Calculated properties

compound, case, functional, remark, initial-state oxygen 1s core-electron binding energy minus its mean value in the film without defects [eV], "initial-state contribution to the O 1s binding energy shift, referenced to the same atom with no defect present [eV]"
non-crystalline InGaZnO4 formed by cooling at 3 kelvin per picosecond, "O atom (bonded to 1 In, 1 Ga and 1 Zn; 3.24 Å from the defect) at an O vacancy (charge +2; the missing O was bonded to 1 In, 2 Ga and 1 Zn; nearest metals In at 2.2 Å, Zn at 2.4 Å, Ga at 2.5 Å, Ga at 2.8 Å and In at 3.1 Å)", r2SCAN, "not checked against measurements; a learned potential made the glass; without the cell's charged background, about 0.2 eV higher per unit of positive charge; with the core hole its sign may differ", -0.02, 0.21
"amorphous multicomponent oxide with In, Ga and Zn cations in a mole ratio of 3:1:1", "O atom (neighbours In at 2.10 Å (which has 5 O), In at 2.16 Å (4 O), In at 2.26 Å (6 O), In at 2.45 Å (6 O); 2.27 Å from the defect) at an O vacancy (charge +2; the missing O was bonded to 3 In; nearest metals In at 2.1 Å, In at 2.2 Å, In at 2.3 Å, In at 3.2 Å and In at 3.3 Å)", r2SCAN, "not checked against measurements; a learned potential made the glass; without the cell's charged background, about 0.2 eV higher per unit of positive charge; with the core hole its sign may differ", 0.60, 1.09